SnSiO4 (Cmmm); GW (G₀W₀@PBE); computed band gap: 3.69 eV
ordered Zr0.5Hf0.5N (P4/mmm, no. 123), same cell size and shape as ZrTiN2; WC; computed band gap: 0.00 eV
sinoite (disilicon dinitride oxide), biaxially strained by -1% in the (010) plane; HSE06 hybrid DFT; computed band gap: 6.76 eV
SrHfZn2Sb4 (P4mm, no. 99), under 2 GPa; DFT (PBE); computed band gap: 0.00 eV
ordered Na3OCl0.5Br0.5 (P4/mmm, no. 123); HSE06@PBE; computed band gap: 3.45 eV
ordered ZnS0.5Se0.25Te0.25 (P1, no. 1), P1 ordered phase, 54% dissimilar pairs; DFT (PBE); computed band gap: 0.90 eV
Ga2OTeI2 (Pmm2); HSE06 hybrid DFT; computed band gap: 0.00 eV
WSO6 (P4mm, no. 99); LAK; computed band gap: 1.72 eV
ordered Mg0.4Zn0.6O (R3m, no. 160), biaxially strained by +1.6% in the (0001) plane; vdW-DF-cx; computed band gap: 1.24 eV [experiment: Mg0.4Zn0.6O (alloy, wurtzite, P63mc): optical gap = 4.35 eV (film, 298 K, approximate, excitonic absorption edge, barrier layers, optical transmittance)]
zinc-blende Si0.5Ge0.5, sheared by +2.25% between the [110] and [001] axes; revPBE; computed band gap: 0.54 eV [experiment: Si0.5Ge0.5 (alloy, amorphous): optical gap = 1.45 eV (film, hydrogenated a-Si,Ge:H, about 50 at.% Ge, glow discharge, Tauc plot)]
IrPdSi4 (R-3m, no. 166), under 2 GPa; r2SCAN meta-GGA; computed band gap: 0.00 eV
WMoReS6, sheet, +2.4% uniaxial strain in its plane, at right angles to a shortest lattice vector; DFT (PBEsol); computed band gap: 0.00 eV
ordered Hf0.75Zr0.25Mo2 (R3m, no. 160), biaxially strained by +0.8% in the (0001) plane; DFT (PBEsol); computed band gap: 0.00 eV
Pb3P2As4I4 (P3m1, no. 156), same cell size and shape as Ba3P2As4I4; DFT (PBE); computed band gap: 0.00 eV
ordered In0.75Ga0.25Sb0.25As0.75 (Pm, no. 6), under biaxial strain of -2.25% in the (001) plane, other dimensions fixed; PBE+D3; computed band gap: 0.00 eV
BePbF4 (Pnma, no. 62); rev-vdW-DF2; computed band gap: 5.16 eV